First-principles data

Q: What does DFT-HSE06 give for SnTiF$_{6}$ [Fm$\bar{3}$m]?
A: The crystal density is 2.983 g/cm^3, the average nearest-neighbor distance ⟨d$_{NN}$⟩ is 1.939 Å, the lattice constant a is 8.548 Å and the avg. NN distance at the Ti site (6 neighbors) is 1.873 Å.

Task: estimate the rVV10 result for Ti$_{3}$S$_{4}$Te$_{2}$ [P$\bar{3}$m1].
Answer: compression modulus 38 GPa

Task: estimate the DFT-PBEsol result for Sr$_{2}$PtH$_{4}$ [I4/mmm] (remark: without LO-TO splitting).
Answer: ω$_{max}$(Γ) 1993 cm-1

Q: What does PET-OMat-S (machine-learned potential) give for Ga$_{2}$AlP$_{2}$As [I$\bar{4}$m2]?
A: The formation energy is -0.45 eV per atom.

Task: estimate the HSEsol result for Cs$_{2}$SnHgBr$_{6}$ [R$\bar{3}$].
Answer: V/N 35.7 Å³/atom

Task: estimate the DFT-r2SCAN result for WHfTiO$_{6}$ [P312].
Answer: V/N 11.2 Å³/atom

Q: What does DFT-PBEsol give for Cs$_{2}$AgAuTe$_{2}$ [P$\bar{6}$m2]?
A: The single-crystal elastic constant C44 is 11.74 GPa, the Hill-averaged Poisson ratio is 0.280, the longitudinal wave velocity of the polycrystalline aggregate is 2.775 km/s, the polycrystalline transverse sound velocity is 1.534 km/s and the Debye temperature (elastic) is 154.5 K.

Q: What does DFT-PBEsol give for Rh$_{3}$Ga$_{2}$Al [P4/mmm]?
A: The softest optical mode frequency at q = 0 (negative if unstable) is 87.49 cm-1.

Task: estimate the HISS result for ZnPb$_{4}$SSe$_{4}$ [Imm2].
Answer: conduction-band effective mass 0.23 m0

Q: What does DFT-r2SCAN give for Hf2MoPt [P4/mmm]?
A: The V/N is 18.0 Å³/atom.

Q: What does LDA+SOC give for LiIn$_{2}$AsTe$_{2}$ [I$\bar{4}$m2] (remark: without LO-TO splitting)?
A: The ω$_{max}$(Γ) is 355 cm-1.

Task: estimate the r²SCAN+D3(BJ) result for SnZnSe$_{2}$ [R3m] (at 4 GPa).
Answer: V/N 24.4 Å³/atom

Task: estimate the DFT-HSE06 result for Mo5W3 [Cmmm].
Answer: calculated band-gap energy 0.00 eV

Task: estimate the r²SCAN+SOC result for CuHg$_{2}$BS$_{4}$ [I$\bar{4}$].
Answer: calculated band-gap energy 0.43 eV

Q: What does MACE-MPA-0 (machine-learned potential) give for Ti3Ni2Au3 [P-62m]?
A: The softest optical mode frequency at q = 0 (negative if unstable) is 70.27 cm-1.

Task: estimate the PBEsol+SOC result for Hf$_{2}$VSe$_{4}$Te$_{2}$ [P3m1].
Answer: electronic density of states near the Fermi level (within about 0.2 eV) 0.411 states/eV per atom, maximum spin magnetic moment on a single atom 1.371 Bohr magnetons and maximum absolute site-resolved orbital moment m$_{orb}$ 0.029 Bohr magnetons

Q: What does DFT-r2SCAN give for PdF3 [R-3c] (+1.8% shear strain between [1-100] and [11-20])?
A: The calculated band-gap energy is 0.00 eV.

Q: What does DFT-HSE06 give for RePt$_{3}$ [I4/mmm]?
A: The electronic density of states near the Fermi level (within about 0.2 eV) is 0.492 states/eV per atom, the mean Fermi velocity ⟨v$_{F}$⟩ is 6.849 10⁵ m/s, the polycrystalline shear modulus in the Voigt-Reuss-Hill approximation is 156.2 GPa, the VRH Young's modulus is 404.8 GPa, the single-crystal elastic constant C11 is 478.4 GPa and the single-crystal elastic constant C12 is 266.9 GPa.

Q: What does DFT-r2SCAN give for VWIr2 [Cmmm]?
A: The electronic density of states near the Fermi level (within about 0.2 eV) is 0.736 states/eV per atom, the mean Fermi velocity ⟨v$_{F}$⟩ is 4.991 10⁵ m/s, the intraband plasma frequency ω$_{p}$ (isotropic average) is 6.943 eV and the orientationally averaged ρλ figure of merit is 6.601 10⁻¹⁶ Ω m².

Q: What does DFT-r2SCAN give for MgZnTe2 [P-4m2]?
A: The static dielectric constant ε$_{0}$ is 8.9.

Q: What does HISS give for HgZn$_{3}$Se$_{3}$Te [Pmm2] (remark: without LO-TO splitting)?
A: The ω$_{max}$(Γ) is 227 cm-1.

Q: What does PET-OMat-S (machine-learned potential) give for NbCoNiSi$_{2}$ [I$\bar{4}$m2]?
A: The formation energy is -0.56 eV per atom.

Q: What does DFT-HSE06 give for rhombohedral tricalcium silicate [R3m] (ε_[0001] = -0.5%, uniaxial)?
A: The calculated band-gap energy is 4.80 eV.

Q: What does r²SCAN+rVV10 give for TiMo$_{5}$Al$_{2}$C$_{4}$ [P3m1]?
A: The formation energy is -0.22 eV per atom.

Q: What does PBEsol+D3(BJ) give for CdSiN$_{2}$ [I$\bar{4}$2d] (at 8 GPa)?
A: The calculated E$_{g}$ (direct) is 2.462 eV.

Task: estimate the MACE-MPA-0 (machine-learned potential) result for CeCuOTe [P4/nmm] (remark: without LO-TO splitting).
Answer: ω$_{max}$(Γ) 334 cm-1

Task: estimate the r²SCAN+D3(BJ) result for Zn$_{5}$Cu$_{4}$ [I4/mmm] (at 8 GPa).
Answer: V/N 11.7 Å³/atom

Task: estimate the DFT-HSE06 result for Ga$_{2}$AlB$_{2}$N$_{5}$ [R3m].
Answer: conduction-band effective mass 0.41 m0

Q: What does MACE-MPA-0 (machine-learned potential) give for Nb2Fe [P-3m1] (on the lattice of Nb2Ru) (remark: without LO-TO splitting)?
A: The ω$_{max}$(Γ) is 222 cm-1.

Q: What does B1WC give for K$_{2}$BaMnBr$_{6}$ [P$\bar{3}$m1]?
A: The calculated band-gap energy is 4.04 eV.

Task: estimate the DFT-PBEsol result for Ti$_{2}$VMo$_{2}$ [R$\bar{3}$m].
Answer: softest optical mode frequency at q = 0 (negative if unstable) 180.4 cm-1

Q: What does DFT-PBEsol give for L12 VPd$_{3}$ (ε_[111] = +1.5%, uniaxial) (remark: not the ground state)?
A: The calculated band-gap energy is 0.00 eV.